- wurtz-stannite Ag2CdGeS4, Cr dopant on a Ge site: DD-RSH-CAM trap level Et − Ev (0/-) 0.90 eV, trap depth Ec − Et (0/-) 1.37 eV
- Mg3TiNi2 (space group Fd-3m), neutral Ti vacancy, Ti-rich: DFT-r2SCAN (remark: ends as Ni on Ti's site, 4.1 Å from a vacancy of Ni) net magnetic moment change Δμ 0.0 μ_B
- NbO (niobium(II) oxide) (space group Pm-3m), Ga in dilute solid solution: DFT-r2SCAN (remark: it replaces Nb) binding energy Eb of the most strongly bound adjacent solute–vacancy pair 0.96 eV
- HfMnAu6 (space group C2/m): r2SCAN + spin-orbit coupling orbital magnetic moment of hafnium with spins along [−0.27 0 1] 0.004 μ_B, orbital magnetic moment of manganese with spins along [−0.27 0 1] 0.004 μ_B, orbital magnetic moment of hafnium with spins along [1 0 0.72] -0.001 μ_B, orbital magnetic moment of manganese with spins along [1 0 0.72] -0.005 μ_B
- Ba3Si2As4 (space group C2/c): HSE06 + spin-orbit coupling undoped electrical conductivity over relaxation time at 600 K 2.6e-05 ×10¹⁸ per Ω m s
- ordered Cd0.8Zn0.2Te (space group R3m): HSE06 + spin-orbit coupling thermopower S (undoped, T = 600 K) -731 uV/K
- Sr3In4Pb (space group Cmcm): r2SCAN + spin-orbit coupling (remark: The undoped crystal's own electrons and holes change the coefficient by 10 μV/K or more up to 10²⁰ per cm³ at 300 K, up to 10²¹ at 600 K and up to 10²¹ at 900 K, and the second set's often at heavier doping and lower temperature too. Those values hang on the overlap, and on giving electrons and holes the same relaxation time. r2SCAN can close a real gap. HSE06 gives these bands no gap) undoped c-axis Seebeck coefficient at 600 K -31 uV/K, undoped c-axis Seebeck coefficient at 900 K -20 uV/K
- TiFeAl (space group Pnma): r2SCAN + spin-orbit coupling Ti orbital magnetic moment (spin quantization axis along a) -0.016 μ_B, Fe orbital magnetic moment (spin quantization axis along a) 0.042 μ_B, orbital moment per Ti atom (M ∥ c) -0.018 μ_B, orbital moment per Fe atom (M ∥ c) 0.053 μ_B